compound; symmetry; case; theory; lowest q = 0 optical phonon frequency ν_opt (minus sign if imaginary) [cm^-1]
Ti3In; I4/mmm; +2% uniaxial strain along [001]; DFT-HSE06; 22.77
CaCu4Tl; F-43m; -; DFT-r2SCAN; 87.23
HfTa3P4; Pm-3m; -; DFT-HSE06; -89.80
Rb2SnH6; P-3m1; -; DFT-PBEsol; 72.82